Simulation summary

CoFe2 (space group I4/mmm) by r²SCAN, with independent particles → film extinction coefficient at 193 nm 1.54, film n at 193 nm 0.92
AlCo2Ga (space group Fm-3m) by r²SCAN, with independent particles → film extinction coefficient at 193 nm 2.03, film n at 193 nm 2.86, film thickness required to reach an optical density of 3 at 193 nm 50 nm
CaDyN2NbO4Ti (space group Pm) by r²SCAN with the gap of HSE06, with independent particles → film extinction coefficient at 193 nm 1.20, film n at 193 nm 2.14
half-Heusler BiHfIr by r²SCAN+rVV10, with independent particles → film extinction coefficient at 193 nm 3.20, film n at 193 nm 2.04, film thickness required to reach an optical density of 3 at 193 nm 32 nm
LuO6TaTi (space group Pnc2) by r²SCAN with the gap of HSE06, with independent particles → film extinction coefficient at 193 nm 1.01, film n at 193 nm 2.74
HfGeBr4Cl2 (space group P1) by r²SCAN with the gap of HSE06, with independent particles → film extinction coefficient at 193 nm 1.17, film n at 193 nm 2.11
Ba4BrI3K8SSe11Y4 (space group P21/m) by r²SCAN with the gap of HSE06, with independent particles → film extinction coefficient at 193 nm 1.19, film n at 193 nm 2.28
GdN2Sc (space group R-3m) by r²SCAN, with independent particles → film extinction coefficient at 193 nm 1.54, film n at 193 nm 2.50
BiO16Sb7Zn4 (space group Pm) by r²SCAN+rVV10 with the gap of HSE06, with independent particles → film extinction coefficient at 193 nm 1.15, film n at 193 nm 2.03
CoMn5S4 (space group Pm) by r²SCAN with the gap of HSE06, with independent particles → film extinction coefficient at 193 nm 1.51, film n at 193 nm 2.21
BrCl7O4Pd8 (space group P1) by r²SCAN with the gap of HSE06, with independent particles → film extinction coefficient at 193 nm 1.14, film n at 193 nm 2.15
Ba6CaGe4N12Sr3 (space group P1) by r²SCAN with the gap of HSE06, with independent particles → film extinction coefficient at 193 nm 1.20, film n at 193 nm 2.23
Ru2TiSb (space group I4/mmm) by r²SCAN+rVV10, with independent particles → film extinction coefficient at 193 nm 2.08, film n at 193 nm 1.86, film thickness required to reach an optical density of 3 at 193 nm 51 nm
Sr16Al8Ta3Nb5O48 (space group P4/mmm) by r²SCAN with the gap of HSE06, with independent particles → film extinction coefficient at 193 nm 1.13, film n at 193 nm 2.29
AlGaI4 (space group Pna21) by r²SCAN with the gap of HSE06, with independent particles → film extinction coefficient at 193 nm 1.21, film n at 193 nm 2.17
Co2Fe4TeSe5 (space group P-6m2) by r²SCAN, with independent particles → film extinction coefficient at 193 nm 1.81, film n at 193 nm 1.91
B2NiW (space group Pnma) by r²SCAN, with independent particles → film extinction coefficient at 193 nm 2.02, film n at 193 nm 2.09, film thickness required to reach an optical density of 3 at 193 nm 52 nm
Cl3KTl2 (space group Cmmm) by r²SCAN with the gap of HSE06, with independent particles → film extinction coefficient at 193 nm 1.34, film n at 193 nm 1.73
Rb3S3ScSe3Y2 (space group C2/m) by r²SCAN with the gap of HSE06, with independent particles → film extinction coefficient at 193 nm 1.19, film n at 193 nm 2.28
Ag7Br7ClIO2Y2 (space group I4mm) by r²SCAN with the gap of HSE06, with independent particles → film extinction coefficient at 193 nm 1.08, film n at 193 nm 2.10
Sc2HfAu3 (space group P21/m) by r²SCAN, with independent particles → film extinction coefficient at 193 nm 2.04, film n at 193 nm 2.23, film thickness required to reach an optical density of 3 at 193 nm 51 nm
Hf4C3Cl2 (space group P-3m1) by r²SCAN+D4, with independent particles → film extinction coefficient at 193 nm 1.29, film n at 193 nm 2.12
HfSnS2 (space group P63/mmc) by r²SCAN+rVV10, with independent particles → film extinction coefficient at 193 nm 1.86, film n at 193 nm 2.04, film thickness required to reach an optical density of 3 at 193 nm 57 nm
Ag2NbO6Sb (space group R3) by r²SCAN with the gap of HSE06, with independent particles → film extinction coefficient at 193 nm 0.76, film n at 193 nm 2.28